Calculated properties

crystal & symmetry & case & functional & remark & result \\
\hline
monoclinic gallium sesquioxide & - & complex of O-site N and Ga-site Li, charge +2, spin 1/2, on the Ga site with 4 O at a mean 1.84 Å and the O site with 3 Ga at a mean 1.87 Å, about C1 symmetry, nucleus: O with 1 N at 1.33 Å and 2 Ga at 2.17 to 2.22 Å, 1.33 Å from the atom with the most spin & HSE06 hybrid DFT & - & l = 1 component of the spin population in the atom's PAW sphere 0.133 electrons \\
the gas-phase dissociative ionization e⁻ + P(SiMe3)Cl2 → PCl2⁺ + SiMe3 + 2 e⁻ & - & - & PBE0-D3(BJ)//ωB97X-D3(BJ) & not checked against measurements & thermochemical reaction threshold ΔE(0 K) 11.51 eV \\
a-Si$_{2}$N$_{2}$O slab carrying 1.7 NH$_{2}$, 3.4 OH and 3.4 NH per nm² of surface & - & etch step (*N)(*O)2Si(OH) + H2O(g) + H2O(g) → (*N)(*O)Si(OH)2 + *OH + H2O(g) (H2O breaking the Si-O back bond, with a second H2O as the proton's relay), initial d(Si-O) = 1.62, 1.63, 1.63 Å and d(Si-N) = 1.71 Å at the reacting Si, 1.63 Å bond broken, cell area 1.18 nm² & rev-vdW-DF2//r2SCAN+rVV10 & not checked against measurements; one patch of a glass that a learned potential made; one site of one small amorphous model; the surface is metastable, as it has a lower form & co-adsorption energy of the two reactant molecules (negative if bound) -1.49 eV; ΔE$_{rxn}$ (separated reactants → separated products, best site found) -0.22 eV \\
amorphous Ga-Zn mixed oxide with a molar Ga-to-Zn ratio of 5:1 & - & O atom (bonded to 1 Ga and 2 Zn; to 2 Ga and 1 Zn without the defect; 3.86 Å from the defect) at an O vacancy (charge 0; the missing O was bonded to 2 Ga and 1 Zn; nearest metals Ga at 1.6 Å, Ga at 1.7 Å, Zn at 2.6 Å, Ga at 3.0 Å and Ga at 3.3 Å) & r2SCAN meta-GGA & such values missed their lab check; a learned potential made the glass & ¹⁷O C_Q 4.31 MHz; η$_{Q}$ 0.85 \\
Ca-doped, O-deficient tetragonal Hf$_{0.75}$Zr$_{0.25}$O$_{2}$ (P42/nmc) with Ca on 3.12% of cation sites and compensating vacancies on 1.56% of O sites & - & zero external stress, random alloy modelled by one Hf$_{23}$Zr$_{8}$CaO$_{63}$ SQS & r2SCAN meta-GGA & not checked against measurements & average ion-clamped dielectric constant ε$_{∞}$ 4.76 \\
the aqueous conversion of [La(HSO4)(H2O)7]²⁺ (square antiprismatic, singlet, ligand bound by 1 sulfuryl O, protonated at sulfuryl O) to [La(HSO4)(H2O)8]²⁺ (capped square antiprismatic, singlet, ligand bound by 1 sulfuryl OH, protonated at coordinated sulfuryl O) & - & balanced by liquid water; ligand, in any protonation state: sulfate & PBE0-D3(BJ)/SMD//B3LYP-D4 with no outer waters & not checked against measurements & standard Gibbs energy change at 25 °C 22.1 kJ/mol \\
2H-MoS2 & P63/mmc & interstitial Ru & DD-RSH-CAM & a lower state may be missing; a charge may not be stable; this method missed its lab check on levels & classical NMP barrier (e⁻ capture, initial charge state +1) 0.80 eV; E$_{em}$ (radiative e⁻ capture, initial charge +1) 0.67 eV \\
adlayer of Al(CH$_{3}$) on Al-terminated D023-ZrAl$_{3}$(110) & - & A = 1.47 nm² & RPBE//rev-vdW-DF2 & not checked against measurements; lies above a mixture of thinner and denser layers in rev-vdW-DF2 & average formation energy per adsorbate with respect to solid Al, CH$_{4}$ gas and H$_{2}$ gas, 2.7 adsorbates/nm² 0.39 eV \\
2H polytype of WSe$_{2}$ (P63/mmc) with sulfur replacing 6.25% of the selenium (2.0×10²¹ dopant atoms per cm³) & - & periodically doped bulk layered solid, neutral dopants, cell held at the pristine r2SCAN+rVV10 size and shape, no spin-orbit interaction & LAK on r2SCAN+rVV10 geometries & not checked against measurements & M$_{rms}$·V$_{cell}$ for dopant scattering of electrons (q = 1.10 Å⁻¹, states 0.03 eV from E$_{c}$) 2 eV Å³ \\
the reaction AlH3(N(CH3)3)* → AlH2(N(CH3)3)* + H* on Al-terminated RuAl(100) precovered with 2.5 Me-amd per nm² & - & 1.61 nm² cell, Me-amd: N,N'-dimethylacetamidinate & harmonic transition-state theory on RPBE//rev-vdW-DF2 & may be too fast, as any rise to the separated fragments isn't counted & lg(k$_{fwd}$/s⁻¹) at 200 °C 4.4; lg(k$_{fwd}$/s⁻¹) at 300 °C 5.9; lg(k$_{fwd}$/s⁻¹) at 400 °C 7.0 \\
fourth transition state in the aqueous cleavage of the Si-N bond of SiF3-NHSi(OH)3 (a cluster model of silicon nitride) by F⁻ & - & 3 further explicit waters, etchant at 1 mol/L, associative path; at this point: Si-N breaks & ωB97M-V/SMD//B3LYP-D4 & - & Si–N(leaving group) Wiberg bond index 0.06; central Si atomic charge (IAO) 2.03 e; q$_{IAO}$(leaving N) -1.05 e \\
amorphous InGaZnO_x (In/Ga/Zn molar ratio 1/4/1) & - & O atom (bonded to 1 In and 2 Ga; 3.59 Å from the defect) at interstitial H (charge +1; as a hydroxyl; nearest metals Ga at 2.3 Å, Ga at 2.6 Å, In at 2.7 Å, Zn at 3.0 Å and Ga at 3.2 Å) & HSE06 on r2SCAN geometries & such values missed their lab check; a learned potential made the glass & ¹⁷O C_Q 5.13 MHz \\
3C-carborundum & - & complex of a vacant C site and Si-site P, 3C polytype, charge 0, spin 1/2, about Cs symmetry, nucleus: Si with 3 C at 1.87 to 1.89 Å, with the most spin & HSE06 hybrid DFT & the isotropic part lacks core polarization & ²⁹Si Fermi contact term -353 MHz; ²⁹Si anisotropic HFCC A$_{aniso}$ (A∥ = A$_{iso}$ + 2A_aniso) -43.0 MHz \\
CH$_{3}$CH(CH$_{3}$)OH* dissociation to CH$_{3}$CH(CH$_{2}$)OH* + H* on CH$_{2}$CHCHCH$_{2}$/Ru(0001) with 2.0 CH$_{2}$CHCHCH$_{2}$ species/nm² & - & A = 1.02 nm² & optB88-vdW//rev-vdW-DF2 & the same calculation in rev-vdW-DF2 missed its lab check on clean surfaces' barriers; any barrier to entering the layer is left out & saddle-point energy with respect to the gaseous reactant 0.05 eV \\
cubic gallium monoarsenide & - & complex of a vacant Ga site and As-site N, charge state -3, C_3v symmetry & HSE06 at r2SCAN's lattice & - & average distance between the defect N and its 3 neighbouring Ga atoms in a supercell of 64 lattice sites sampled at a single k-point 1.919 angstrom \\
amorphous In-Ga oxide (In:Ga = 2:1) & - & Ga atom (bonded to 5 O; 2.84 Å from the defect) at an O vacancy holding one H (charge +1; as H on metal; the missing O was bonded to 2 In and 2 Ga; nearest metals In at 1.9 Å, Ga at 2.0 Å, In at 2.1 Å, Ga at 2.9 Å and Ga at 3.6 Å) & LAK on r2SCAN geometries & such values missed their lab check; a learned potential made the glass; includes a lasting rearrangement of the glass; the sign means little, as η is near 1 & quadrupole interaction constant C_Q of the ⁷¹Ga nucleus -18.1 MHz \\
(111)-oriented silicon in which every top surface atom carries one H atom & - & etch step (*Si)2SiI2 + I2(g) → (*Si)SiI3 + *SiI (I2 breaking the Si-Si back bond; once the site has reacted with 1 HI), in-plane cell area of 1.15 nm² & r2SCAN+rVV10 & a ligand bridges two atoms, which the equation doesn't show; other bonds change too & zero-point energy difference, product minus isolated reactants -0.01 eV \\
the gas-phase ligand exchange SiHCl2CH2CH3 + Zn(C2H5)2 → SiHCl(CH2CH3)2 + Zn(C2H5)Cl & - & - & ωB97M-V//ωB97X-D3(BJ) & not checked against measurements & enthalpic barrier at 298 K from infinitely separated reactants along the singlet reaction path 85.9 kJ/mol \\
the gas-phase dissociation TiCl4(py) → TiCl3(py) + Cl & - & py: pyridine & PBE0-D3(BJ)//ωB97X-D3(BJ) & not checked against measurements & BDE at 0 K 3.01 eV \\
ordered Hf$_{0.5}$Zr$_{0.5}$O$_{2}$ & Pc & complex of a H interstitial and Zr-site Y, total magnetic moment 0 μB for q = 0 and 1 μB for q = -1 & HSE06 hybrid DFT & one charge is never the lowest (negative U); the host itself traps this carrier about as well & (0/-1) CTL above the VBM 5.44 eV; (0/-1) CTL below the CBM 0.18 eV \\
amorphous Si3N4 with 4.3 NH2 and 4.3 NH per nm² & - & reaction NH2* + H2S → SH* + NH3 (surface group's replacement), simulation cell of area 1.16 nm² & HSE06-D3(BJ)//r2SCAN+rVV10 & not checked against measurements; a higher saddle may lie on the way; its edge-sharing tetrahedra may be unusually reactive; one patch of a glass that a learned potential made & activation energy from the adsorbed state 0.95 eV; barrier height measured from the separated reactants 0.33 eV \\
amorphous In-Ga oxide (In:Ga = 1:5) & - & In atom (bonded to 6 O at 2.08 to 2.57 Å), defect-free, quenched sample 3 & r2SCAN meta-GGA & such values missed their lab check, which had only other elements; a learned potential made the glass & ¹¹⁵In nuclear quadrupole coupling constant (C_Q) -186 MHz; η$_{Q}$ 0.61 \\
free-standing HfO$_{2}$ slab (parent phase: monoclinic P21/c, orientation: (001), cation layers: 6) & - & 2×1 cell, bare, doped with 1 N for O and 1 F for O per 53 Å² cell, dopants in the outermost cation layer & r2SCAN+rVV10 & not checked against measurements & mean bond-vector displacement upon doping in cation plane 1 from the face nearest the dopants 0.16 angstrom; mean bond-vector displacement upon doping in cation plane 2 from the face nearest the dopants 0.07 angstrom; mean bond-vector displacement upon doping in cation plane 3 from the face nearest the dopants 0.03 angstrom; mean bond-vector displacement upon doping in cation plane 4 from the face nearest the dopants 0.01 angstrom; mean bond-vector displacement upon doping in cation plane 5 from the face nearest the dopants 0.01 angstrom; mean bond-vector displacement upon doping in cation plane 6 from the face nearest the dopants 0.00 angstrom \\
cleavage of adsorbed Si$_{3}$H$_{8}$ to adsorbed SiH$_{3}$SiHSiH$_{3}$ plus adsorbed H on Ru/Si-terminated CsCl-type RuSi(110) precovered to 2.1 tmm per nm² & - & 0.97 nm² cell, tmm: trimethylenemethane & rev-vdW-DF2 & this method missed its lab check on clean surfaces' barriers; the barrier may be far too high, as the path may not begin at the reactant's lowest pose & saddle-point energy with respect to the gaseous reactant -2.30 eV \\
YCl$_{3}$···CH$_{3}$CH(CH$_{3}$)OH reactant complex on the gas-phase protonolysis pathway to Y(CH$_{3}$CH(CH$_{3}$)O)Cl$_{2}$ + HCl & - & S = 0 & ωB97X-D3(BJ) & - & d(H–Cl) for the bond formed by the reaction 3.11 angstrom; H-Cl Mayer bond order (bond formed by the reaction) 0.00 \\
H diffusion along the fcc Al Σ3[1$\bar{1}$0](111) STGB & - & - & RPBE & the same calculation in r2SCAN missed its lab check & interstitial H migration energy along [1$\bar{1}$0] 0.18 eV; interstitial H migration energy along [11$\bar{2}$] 0.18 eV \\
intermediate in the aqueous oxidation of the Si-Si bond of SiH3-SiH3 (a cluster model of silicon) by HO2⁻ & - & 1 further explicit water, etchant at 1 mol/L, multistep oxidation; at this point: with the bond whole & ωB97M-V/SMD//B3LYP-D4 & - & Si–Si(leaving group) Wiberg bond index 0.97; central Si atomic charge (IAO) 0.32 e; q$_{IAO}$(leaving Si) 0.53 e \\
H$_{2}$O* on CO-precovered Ir(111), 7.8 CO nm⁻² & - & A = 1.03 nm² & rev-vdW-DF2 & - & q$_{ads}$ (Bader) 0.09 e; Δφ on adsorption -0.35 eV; highest harmonic vibrational frequency of the adsorbate 3681 cm-1 \\
elemental rhodium & Fm$\bar{3}$m & cleavage fracture on a (111) plane decorated with Se_Rh substitutional defects, 1 Se per 4 primitive in-plane unit cells (planar density 4.0 × 10¹⁴ cm⁻²), electrically neutral cell, fracture plane between layers initially 2.19 Å apart & r2SCAN meta-GGA & this method missed its lab check; r2SCAN probably overstates the clean faces' magnetism & change in relaxed work of separation per Se atom (bulk-to-surface segregation energy, negative if embrittling) -2.13 eV; relaxed (W$_{sep}$ − W$_{sep}$,pure)/W$_{sep}$,pure -30.1 % \\
a-SiO$_{2}$ surface with an areal OH density of 4.1 × 10¹⁴ cm⁻² & - & reaction O-H* + O-Ga(NMe2)2* → (O)2Ga(NMe2)* + HNMe2 (later ligand exchange; following O-H* + Ga(NMe2)3 → O-Ga(NMe2)2* + HNMe2; the grafted Ga is bonded to one O and one OH of the surface), simulation cell of area 1.45 nm² & r2SCAN+rVV10 & one patch of a glass that a learned potential made; the starting surface has a lower form & zero-point correction to the activation barrier (from the start of the path) -0.05 eV; ΔZPE of the reaction to the separated products -0.03 eV \\
(Bi, Sc) co-substituted perovskite CaTiO$_{3}$ (1 Bi on Ca sites and 1 Sc on Ti sites per 8 formula units) & - & disorder modeled by one quasirandom supercell at zero stress & DFT-LDA & not checked against measurements; the perovskite cell's tilts and polarity may come from its cation order & E$_{form}$ from 0.875 perovskite-type CaTiO$_{3}$ and 0.125 perovskite-type BiScO$_{3}$ 53.8 meV per formula unit \\
amorphous phase of GeSe$_{2}$ & - & one H2 molecule & r2SCAN on r2SCAN+rVV10 geometries & not checked against measurements; a learned potential made the glass & solution energy at the most stable site (relative to the free gas, negative if bound, median of 5 cells) -0.03 eV \\